When the (Ge)(O)(Si)Si dangling-bond center, with the DB on the central Si, near the SiO₂/Si₀.₅Ge₀.₅(001) interface (Si₀.₅Ge₀.₅ coherently strained to Si) (0.7 Å into the Si0.5Ge0.5 from interface 2, total charge 0, reaction: Si-H → H in one of that atom's back bonds) is calculated with HSE (remark: one path at one site in one model; this method missed its lab check), the forward barrier is 1.92 eV, the reverse barrier is 0.06 eV and the reaction energy (final less initial state) is 1.86 eV.